DFT results

| Compound | Symmetry | Functional | Result |
|---|---|---|---|
| Na3HoCl6 | R3 | r²SCAN | hydrostatic piezoelectric coefficient 0.6 pC/N; least principal strain coefficient in a field along the polar axis -1.4 pC/N; largest piezoelectric shear coefficient 4.2 pC/N; largest coupling of a shear thickness vibration 0.4 % |
| KCaIrH6 | F-43m, #216 | r²SCAN | hydrostatic piezoelectric coefficient 0.0 pC/N; largest piezoelectric shear coefficient 30.5 pC/N; largest coupling of a shear thickness vibration 18.1 % |
| sodium hexafluoroplatinate | P321, #150 | r²SCAN | hydrostatic piezoelectric coefficient 0.0 pC/N; largest piezoelectric shear coefficient 3.2 pC/N; largest coupling of a shear thickness vibration 0.3 % |
| Ba3Sr2CaO6 | Pmm2 | r²SCAN | hydrostatic piezoelectric coefficient 7.7 pC/N; least principal strain coefficient in a field along the polar axis -8.9 pC/N; largest piezoelectric shear coefficient 21.7 pC/N; largest coupling of a shear thickness vibration 6.9 % |